Computed values

## rock-salt barium sulphide, F replacing S (F_{S})
r²SCAN+rVV10 with HSE06 band edges results
trap level E_t − E_v (+/0): 3.08 eV
trap depth E_c − E_t (+/0): 0.04 eV

## Hg2 Te3 Zn1 (space group Cc, No. 9), Li replacing Hg (Li_{Hg}), site 4a at 0 0.08 0, in the growth that favours it most
r²SCAN+rVV10 with HSE06 band edges results
formation energy at the VBM for charge state 0: 0.57 eV
formation energy at the VBM for charge state -1: 0.59 eV